Calculated properties

Formula & Space group & Method & Remark & Formation energy from the elements [eV/atom] \\
\hline
Nb$_{3}$GaN & Cmcm, no. 63 & r²SCAN+SOC & doubtful: it includes the strain energy of another functional's geometry & -0.81 \\
RbCrCl$_{3}$ & C2/c, no. 15 & vdW-DF2 & not the ground state; doubtful: it includes the strain energy of another functional's geometry & -1.79 \\
ordered LaZnAl$_{0.75}$In$_{0.25}$ & Pm, no. 6 & PBEsol & - & -0.43 \\
Zn$_{2}$GeSi$_{2}$O$_{8}$ & C2/m, no. 12 & MS0 & doubtful: it includes the strain energy of another functional's geometry & -2.09 \\
K2MnHgCl6 & P-1 & r²SCAN+rVV10 & not the ground state; doubtful: it includes the strain energy of another functional's geometry & -1.67 \\
Ag3TeS3 & P21/m & PBEsol & - & 0.03 \\
AgCuNiSn & P21/m & MACE-MPA-0 (machine-learned potential) & - & -0.01 \\
LaCoC & P2$_{1}$/c, no. 14 & SevenNet-0 (machine-learned potential) & - & -0.27 \\
Pd$_{6}$ZnSi & I4/mmm, no. 139 & vdW-DF2 & doubtful: it includes the strain energy of another functional's geometry & -0.15 \\
BiSe$_{2}$ & C2/m, no. 12 & PET-OMAD-S+D3(BJ) (machine-learned potential) & - & -0.31 \\
Co$_{2}$PtNi$_{2}$ & I4/mmm, no. 139 & PET-OMat-S (machine-learned potential) & - & -0.01 \\
ordered MoOI$_{0.5}$Cl$_{3.5}$ & P1, no. 1 & rev-vdW-DF2 & - & -1.21 \\